oxygen-vacancy–hydrogen complex near the interface of an amorphous HfO2 film on amorphous InGaZn4O7, depth in a-HfO2 = 1.8 Å, relative to interface 1
functional: hybrid DFT (HSE06)
remark: one site in one model; the defect moves or rebonds away from this site; a lower structure may be missing; the passivant doesn't stay bonded at the defect; not checked against measurements
binding energy (positive if bound) relative to interstitial H 4.7 Å into the amorphous HfO2 (Fermi level at the VBM of amorphous InGaZn4O7): -0.77 eV
binding energy (positive if bound) relative to interstitial H 4.7 Å into the amorphous HfO2 (Fermi level at mid-gap of amorphous InGaZn4O7): -0.77 eV
binding energy (positive if bound) relative to interstitial H 4.7 Å into the amorphous HfO2 (Fermi level at the CBM of amorphous InGaZn4O7): -0.77 eV